Computed values

PbSiS3 (R3c, #161), -1% uniaxial strain parallel to [0001]
functional: DFT-PBEsol
energy relative to the unstrained cell: 0.113 meV/atom
uniaxial stress, positive in tension: -0.120 GPa

ordered Ta0.5Nb0.5N (C2/m, #12), sheared by +1.5% between the [001] and [010] axes
functional: PET-OMat-S (machine-learned potential)
energy relative to the unstrained cell: 1.056 meV/atom
shear stress: 2.042 GPa

HgS (P63mc), -1% uniaxial strain along [11-20]
functional: DFT-PBEsol
energy relative to the unstrained cell: 0.324 meV/atom
uniaxial stress, positive in tension: -0.428 GPa

hexagonal Ge2Sb2Te5 (P-3m1, #164), (0001) plane strained biaxially by -0.8%
functional: DFT (LDA)
energy relative to the unstrained cell: 1.045 meV/atom
mean in-plane stress, positive in tension: -0.729 GPa

Cu3As (I-43d), -2.25% uniaxial strain along [001]
functional: PET-OMAD-S (machine-learned potential)
energy relative to the unstrained cell: 2.119 meV/atom
uniaxial stress, positive in tension: -2.247 GPa

CsCl-type CuZr, uniaxial strain ∥ [110]: +1%, transverse dimensions constant
functional: SevenNet-0 (machine-learned potential)
energy relative to the unstrained cell: 0.838 meV/atom
uniaxial stress, positive in tension: 1.531 GPa

ordered Si0.5Ge0.125Sn0.375 (Cm, #8), (001) plane strained biaxially by +1.2%
functional: PET-OMat-S (machine-learned potential)
energy relative to the unstrained cell: 2.315 meV/atom
mean in-plane stress, positive in tension: 1.133 GPa

Sr2ZrSnO6 (I4/m, #87), (001) plane strained biaxially by +0.75%
functional: DFT-r2SCAN
energy relative to the unstrained cell: 1.224 meV/atom
mean in-plane stress, positive in tension: 2.171 GPa